Calculated properties

Task: estimate the HSE06 on r²SCAN geometries result for an In atom (bonded to 6 O at 2.09 to 2.50 Å) in amorphous indium gallium zinc oxide with an atomic ratio of In:Ga:Zn = 3:1:1 (melt-quench model no. 4, without defects) (remark: such values missed their lab check, which had only other elements; a learned potential made the glass; the sign means little, as η is near 1).
Answer: C_Q (e²qQ/h) of ¹¹⁵In 197 MHz

Q: What does a mean-field microkinetic model on RPBE//rev-vdW-DF2 (worse than guessing on published processes) give for thermal atomic layer deposition of ruthenium on Ru(0001) with ruthenium acetylacetonate (Ru(acac)3) followed by O2 and then NH3 (doses: 10 Pa for 2 s then 100 Pa for 10 s then 100 Pa for 10 s, with 5 s purges, acac: acetylacetonate) (remark: this model missed its lab check; the model has no sink for the precursor's carbon, so any that stays limits growth; no growth of Ru, with solid RuO2 favoured; that may be false, as this functional puts deposition too far uphill)?
A: The net growth per cycle (GPC) of Ru at 100 °C is 0.00 atoms/nm², the net growth per cycle (GPC) of Ru at 200 °C is 0.00 atoms/nm² and the net growth per cycle (GPC) of Ru at 300 °C is -0.0095 atoms/nm².